Computed values

When Ru2Ga3 (No. 139) (uniaxial [100] strain of -0.75%) is calculated with PBEsol+DMFT, the largest paramagnetic-state d-shell local moment at long times is 0.065 μB, the largest instantaneous d-shell magnetic moment is 1.437 μB and the quasiparticle mass enhancement is 1.097.
When Cd2GaPN4 (No. 31) is calculated with r²SCAN, the hole conductivity effective mass (directional harmonic mean) is 1.240 m_e.
We ran LDA on ZnSnP2 (P-4m2) and found that its calculated minimum direct band gap is 0.404 eV. In the lab, ZnSnP2 (chalcopyrite, I-42d) shows a band gap of 1.66 eV (at Γ).
When PdNi2Zn (No. 123) is calculated with BLYP, the heat of formation is -0.1 eV per atom.